{"formula": "TS2 for Al–Sb bond cleavage in AlCl₂(H₂O)-SbH₂ (AlSb cluster model) by aqueous OH⁻", "case": "3 further explicit waters, etchant at 1 mol/L, hydrolysis; at this point: H transfer", "xc": "ωB97M-V/SMD//B3LYP-D4", "IAO-derived charge of the aluminum center [e]": 1.24, "q_IAO(leaving Sb) [e]": -0.23}